compound  space group  system  theory  remark  γ_surf [J m⁻²]
(10-10)-oriented Cu6 Pt1 surface  R-3m  -  DFT-r2SCAN  -  1.71
(20-21)-oriented N1 Ti3 surface  P6322  -  DFT-r2SCAN  -  2.51
KLiO2  P63/mmc  (10-11) surface  DFT-r2SCAN  -  0.25
(111)-oriented inverse perovskite La3InO surface  -  -  DFT-r2SCAN  -  1.01
Nb5TcNi2B6  Amm2  (113) surface, no spin  DFT-r2SCAN  -  3.11
Al2BiAs  I-42d  (102) surface  r2SCAN+rVV10  -  0.74
(11-23)-oriented Bi2 O4 Pb1 surface  R-3m  -  r2SCAN+rVV10  perhaps lowered by a distortion  0.19
(01-13)-oriented K1 Pr1 Sn1 Te3 surface  P3m1  -  r2SCAN+rVV10  -  0.40